First-principles data

compound & space group & system & functional & remark & result & experimental value \\
\hline
orthorhombic PtHfGe & Pnma & neutral hafnium on the platinum site, simulation box of 24 atoms & PBEsol & - & computed highest occupied to lowest unoccupied eigenvalue gap 0.000 eV & - \\
tetragonal NiRhLaSi2 & I-4m2 & - & r²SCAN & - & formation energy from the elements -0.91 eV atom⁻¹ & - \\
cubic Li2O & Fm-3m & substitutional germanium on the oxygen site, 1 out of 16 & PBEsol & - & computed widest gap in the density of states around E_F 1.936 eV; computed highest occupied to lowest unoccupied eigenvalue gap 0.000 eV & undoped Li2O (Fm-3m): band gap = 8.0 eV (single crystal) \\
monoclinic ZrHf2Sc3N6 & C2/m & - & r²SCAN & - & unit-cell parameter a 5.537 angstrom; lattice parameter b 9.588 angstrom; unit cell dimension c 5.538 angstrom; ρ 7.993 g/cm³; mean nearest-neighbor separation 2.245 angstrom; lattice parameter β (conventional cell) 109.5 deg & - \\
tetragonal GaAu4Ba2Ge3 & P-4m2 & neutral hydrogen at an interstitial site, 30-atom host supercell, chemical potentials taken from the elemental phases & SG4 & doubtful: it includes the strain energy of another functional's geometry & formation enthalpy 0.14 eV & - \\
rhombohedral Sn2Pd3Ca2 & R3m & neutral calcium-site vacancy (13-fold site), 28-atom host supercell, chemical potentials taken from the elemental phases & SevenNet-l3i5 (machine-learned potential) & doubtful: the cell, or its vacuum, may be too small for this result & formation enthalpy 1.49 eV & - \\
YClBr2 & C2/m & sheet, 1 layer & optPBE-vdW & - & EA 3.56 eV & - \\
triclinic In3ZnAsSe4 & P1 & substitutional hafnium on the indium site (site 2 of 3), 1 out of 12 & HSE06 & doubtful: the moment doesn't fit the electron count, so bands are partly filled on this k-mesh & computed widest gap in the density of states around E_F 1.725 eV; computed highest occupied to lowest unoccupied eigenvalue gap 0.000 eV; total spin moment per cell 0.750 μ_B; largest on-site spin moment 0.308 μ_B & - \\
FeB-type TiSi(1 1 0) & Pnma & 7.9 Å thick film & PBEsol & - & work function Φ 4.09 eV & - \\
trigonal Ga3InP3Sb & P3m1 & - & PBEsol & - & Hill-averaged shear modulus G_H 35.85 GPa; E_Hill 91.27 GPa; elastic constant C11 116.0 GPa; elastic constant C12 48.53 GPa; elastic constant C13 32.00 GPa; elastic constant C33 146.4 GPa & - \\
monoclinic PbFeSr2O6 & P21/c & - & LDA & not the ground state & near-Fermi-level density of states (DOS, window half-width ≈ 0.4 eV) 0.279 states/eV per atom; spin polarisation near the Fermi level -45.37 %; largest on-site spin moment 2.752 μ_B & - \\
tetragonal Sc2Ge(1 0 0) & P4/nmm & 10.1 Å thick film & HSE03 & - & near-Fermi-level density of states (DOS, window half-width ≈ 0.2 eV) 0.632 states/eV per atom & - \\
cubic Pd3Ba4 & I-43d & - & r2SCAN+SOC & - & near-Fermi-level density of states (DOS, window half-width ≈ 0.4 eV) 0.567 states/eV per atom & - \\
tetragonal GaPd2SrSi & P4/nmm & substitutional antimony on the silicon site, 1 out of 8 & r²SCAN & - & near-Fermi-level density of states (DOS, window half-width ≈ 0.4 eV) 0.516 states/eV per atom & - \\
hexagonal Ga6Rh4Sr & P-6m2 & neutral gallium-site vacancy (5-fold site), simulation box of 33 atoms & HSE06 & - & near-Fermi-level density of states (DOS, window half-width ≈ 0.4 eV) 0.347 states/eV per atom & - \\
tetragonal MoSc2Si2 & P4/mbm & substitutional niobium on the scandium site, 1 out of 12 & PBEsol & - & ΔE_sub 0.09 eV & - \\
TiRh3 & Pm-3m & (111) surface, 8.8 Å film & HSEsol & doubtful: it includes the strain energy of another functional's geometry & surface formation energy 2.56 J/m^2 & - \\
trigonal FeOsBaO6 & P312 & - & PBEsol & doubtful & near-Fermi-level density of states (DOS, window half-width ≈ 0.2 eV) 0.491 states/eV per atom; Hill-averaged shear modulus G_H 39.15 GPa; E_Hill 104.3 GPa; elastic constant C11 210.2 GPa; elastic constant C12 113.8 GPa; elastic constant C13 62.74 GPa & - \\
CoV & P63/mmc & - & r²SCAN & - & net magnetization 0.31 μ_B/atom & - \\
tetragonal Pd9Nb2Sb & P4/mmm & neutral palladium-site vacancy (site 2 of 4), 24-atom host supercell, chemical potentials taken from the elemental phases & r2SCAN+rVV10+SOC & - & formation enthalpy 2.41 eV & - \\
tetragonal Cu4Sr2GeAs3 & P-4m2 & neutral copper-site vacancy (site 3 of 3), 30-atom host supercell, chemical potentials taken from the elemental phases & MS-B86bl & doubtful: it includes the strain energy of another functional's geometry & formation enthalpy 0.54 eV & - \\
γ-InSe & R3m & Be substituting for In (site 1 of 2), 1 in 14 & HSE06+D3(BJ) & doubtful: it includes the strain energy of another functional's geometry & ΔE_sub 0.85 eV & - \\
ZnSnO3 & R-3c & - & HSE06+BSE & - & reflectance at 589 nm 13.11 %; n at 589 nm 2.135 & - \\
Hf3Ti5Si8 & Pm & Ge substituting for Si (site 4 of 8), 1 in 16 & PBEsol & - & ΔE_sub 0.42 eV & - \\